Simulation summary

ScZrAg4Ga2 (P-6m2, no. 187)
functional: MACE-MPA-0 (machine-learned potential)
bulk elastic modulus: 99 GPa

PbMg2HgTe4 (P2/m, no. 10)
functional: PET-OMat-S (machine-learned potential)
volume per atom: 30.0 A^3/atom

La2PdSi (Amm2, no. 38)
functional: N12
volume per atom: 24.8 A^3/atom

AlRhH6 (R-3m)
functional: DFT (r2SCAN)
electronic DOS in a window of about ±0.2 eV centered on the Fermi energy: 0.119 states/eV per atom